Computed values

| crystal | space group | case | functional | remark | overall reaction energy per atom removed [eV] |
|---|---|---|---|---|---|
| periodic bulk crystal of MgCl₂ | R-3m | etch reaction MgCl2(s) + HBr(g) → MgClBr(g) + HCl(g) | r2SCAN+rVV10 | - | 2.62 |
| periodic bulk crystal of ZnF₂ | P42/mnm | etch reaction ZnF2(s) + pyridine(g) → ZnF2(py)(g) (py = pyridine) | r2SCAN+rVV10 | - | 1.66 |
| periodic bulk crystal of HfO₂ | P21/c | etch reaction HfO2(s) + 4 CH3OH(g) → Hf(OCH3)4(g) + 2 H2O(g) | r2SCAN+rVV10 | - | 1.90 |
| non-crystalline AlF₃ | - | reaction Al* + 3 F* + 2 H(Me2amd)(g) → Al vacancy + AlF(Me2amd)2(g) + 2 HF(g) (Me2amd = N,N'-dimethylacetamidinate) at a top Al atom (originally bonded to 5 F), 1.39 nm² surface cell | HSE06-D3(BJ)//r2SCAN+rVV10 | r2SCAN+rVV10 missed its lab check on which materials etch; one site of one small amorphous model | 4.00 |
| β-ZrF₄(100) with one additional formula unit of ZrF₄ | - | reaction Zr* + 4 F* + 4 Al(CH3)3(g) → Zr(CH3)4(g) + 4 AlF(CH3)2(g) at the added Zr atom (originally bonded to 6 F), 1.54 nm² surface cell | rev-vdW-DF2//r2SCAN+rVV10 | r2SCAN+rVV10 missed its lab check on which materials etch | 2.75 |
| non-crystalline AlOF | - | reaction Al* + 3 F* + H2(g) → Al vacancy + AlHF2(g) + HF(g) at a top Al atom (originally bonded to 4 F and 2 O), restructured surface, 1.39 nm² supercell | ωB97M-V//r2SCAN+rVV10 | r2SCAN+rVV10 missed its lab check on which materials etch; one site of one small amorphous model | 6.91 |
| periodic bulk crystal of CdF₂ | Fm-3m | etch reaction CdF2(s) + 2 CH4(g) → Cd(CH3)2(g) + 2 HF(g) | rev-vdW-DF2//r2SCAN+rVV10 | only r2SCAN+rVV10 has a lab check's verdict | 3.89 |
| amorphous HfO2 with 6.7 F per nm² | - | reaction Hf* + 4 F* + 2 Ga(NMe2)3(g) → Hf vacancy + HfF2(NMe2)2(g) + 2 GaF(NMe2)2(g) at a top Hf atom (originally bonded to 5 F and 1 O), 1.19 nm² cell | RPBE//r2SCAN+rVV10 | r2SCAN+rVV10 missed its lab check on which materials etch; one patch of a glass that a learned potential made; the surface is metastable, as it has a lower form | 2.13 |
| β-ZrF₄ (1̄11) surface | - | reaction Zr* + 4 F* + 3 Sn(acac)2(g) → Zr vacancy + ZrF(acac)3(g) + 3 SnF(acac)(g) at a top Zr atom (originally bonded to 6 F), 1.80 nm² surface cell | RPBE//r2SCAN+rVV10 | r2SCAN+rVV10 missed its lab check on which materials etch | -0.11 |
| GaF3(01-12) at its fivefold site | - | reaction Ga* + 3 F* + Al(CH3)3(g) → Ga vacancy + GaF2(CH3)(g) + AlF(CH3)2(g) at a top Ga atom (originally bonded to 5 F), 2.01 nm² cell | HSE06-D3(BJ)//r2SCAN+rVV10 | r2SCAN+rVV10 missed its lab check on which materials etch | 2.65 |
| amorphous Al₂O₃ film surface carrying 7.2 fluorine atoms per nm² | - | reaction Al* + 3 F* + 3 HI(g) → Al vacancy + AlI3(g) + 3 HF(g) at a top Al atom (originally bonded to 2 O and 2 F), 1.11 nm² surface cell | ωB97M-V//r2SCAN+rVV10 | r2SCAN+rVV10 missed its lab check on which materials etch; one patch of a glass that a learned potential made; the surface is metastable, as it has a lower form | 4.12 |
| bulk CuI | F-43m | etch reaction CuI(s) + HNMe2(g) → Cu(NMe2)(g) + HI(g) | ωB97M-V//r2SCAN+rVV10 | only r2SCAN+rVV10 has a lab check's verdict | 4.58 |
| periodic bulk crystal of LaF₃ | P-3c1 | etch reaction LaF3(s) + 2 iPrOH(g) → LaF(OiPr)2(g) + 2 HF(g) | HSE06-D3(BJ)//r2SCAN+rVV10 | only r2SCAN+rVV10 has a lab check's verdict | 5.57 |
| periodic bulk crystal of ZnCl₂ | Pna21 | etch reaction ZnCl2(s) + en(g) → ZnCl2(en)(g) (en = ethylenediamine) | rev-vdW-DF2//r2SCAN+rVV10 | only r2SCAN+rVV10 has a lab check's verdict | -0.23 |
| non-crystalline HfF₄ | - | reaction Hf* + 4 F* + 4 SiBr4(g) → Hf vacancy + HfBr4(g) + 4 SiFBr3(g) at a top Hf atom (originally bonded to 6 F), 1.39 nm² surface cell | rev-vdW-DF2//r2SCAN+rVV10 | r2SCAN+rVV10 missed its lab check on which materials etch; one site of one small amorphous model | 1.18 |
| periodic bulk crystal of LiF | Fm-3m | etch reaction LiF(s) + CH4(g) → Li(CH3)(g) + HF(g) | ωB97M-V//r2SCAN+rVV10 | only r2SCAN+rVV10 has a lab check's verdict | 5.51 |